Computed values

[r²SCAN] Ba2Au5Si2 in P4/mmm: resistivity–mean free path product along the worst axis = 44.1 ×10⁻¹⁶ Ω m²
[r²SCAN] CaIn5O8 in F-43m, No. 216 (remark: metallic, and in good metals electrons carry most of the heat): Wiedemann–Franz electronic thermal conductivity at 300 K = 4.5 W m⁻¹ K⁻¹, B/G = 3.35, longitudinal sound velocity = 5.61 km s⁻¹, shear sound velocity = 2.59 km s⁻¹, Debye sound velocity v_D = 2.92 km s⁻¹, Debye temperature (Θ_D) = 359 K, minimum phonon thermal conductivity = 1.0 W m⁻¹ K⁻¹
[r²SCAN] Pd4Cu2Au3 in C2/m: electronic DOS at the Fermi energy = 0.40 per eV per atom
[r²SCAN] NiRh2Zn3 in P-3m1: bulk modulus K = 187 GPa
[r²SCAN] LiTmSn in P6_3mc, No. 186: electronic DOS at the Fermi energy = 0.17 per eV per atom
[r2SCAN+rVV10] In6Se7 in P21/m: electronic DOS at the Fermi energy = 0.004 per eV per atom
[r2SCAN+U] Ag2PdCr2O6 in C2/m, No. 12: Weiss temperature = -33 K
[r²SCAN] Sc6GeAs2S3 in C2/m, No. 12: bulk modulus K = 93 GPa
[r²SCAN] TaNi2Cu in I4/mmm, No. 139: electronic density of states N(E_F) with SO coupling = 0.56 per eV per atom, atomisation energy per atom including spin-orbit effects = 5.33 eV per atom
[HSE06] Ca2Ag5F12 in P-1, No. 2: computed min. direct gap = 1.81 eV
[r2SCAN + SOC] C16H8Br2N2 in Cc, No. 9: r²SCAN bandgap including SOC = 2.29 eV
[r²SCAN] Y3Ni2In3 in P-62m, No. 189: principal EFG component V_zz at the In site = -11.1 ×10²¹ V/m², η of the EFG at In = 0.42, absolute value of eQV_zz/h at the indium nucleus = 208 MHz, maximum indium nuclear quadrupole resonance (NQR) frequency = 34.2 MHz